transition-state theory on r2SCAN+rVV10 (no better than guessing on published processes) gives the initial uptake of (tert-butyl)phosphine with no inhibitor on bare Si(100), with buckled dimers (p(2×2)) versus dried amorphous SiO2, with strained, exposed Si and 1.4 free OH per nm² (p<sub>precursor</sub> = 10 Pa) (remark: this method missed its lab check on sticking probabilities; first steps on ideal surfaces, not a film's selectivity; one patch of a glass that a learned potential made; the limits are for a further step that takes 1 s or no time; the slab has a lower form; this approach missed its lab check on selectivity; uptake on bare Si may be too low) a lower bound on log₁₀ of the uptake rate on bare Si relative to that on dried SiO<sub>2</sub> (T = 400 °C) of 2.3, a lower bound on log₁₀ of the uptake rate on bare Si relative to that on dried SiO<sub>2</sub> (T = 500 °C) of 0.5, a lower bound on log₁₀ of the uptake rate on bare Si relative to that on dried SiO<sub>2</sub> (T = 600 °C) of -0.3, an upper bound on log10 of the uptake rate ratio of bare Si to dried SiO<sub>2</sub> at 400 °C of 7.8, an upper bound on log10 of the uptake rate ratio of bare Si to dried SiO<sub>2</sub> at 500 °C of 9.4 and an upper bound on log10 of the uptake rate ratio of bare Si to dried SiO<sub>2</sub> at 600 °C of 10.3.